DFT results

Tellurium-site selenium (next to 4 Zn) in trigonal MgCdZn2Te4 in P3m1 (1 in every 16 substituted) was studied in hybrid DFT (HSE06), where its theoretical largest energy gap near the Fermi level equals 1.803 eV and its theoretical occupied-unoccupied gap equals 1.803 eV. A neutral rubidium monovacancy (site 1 of 2) in monoclinic Rb2KTlBr4 in P2/m (32-atom supercell) was studied in DD-r²SCANH, where its theoretical largest energy gap near the Fermi level equals 4.079 eV, its total magnetization of the cell equals 1 Bohr magnetons and its largest local spin magnetic moment μ_spin equals 0.148 Bohr magnetons.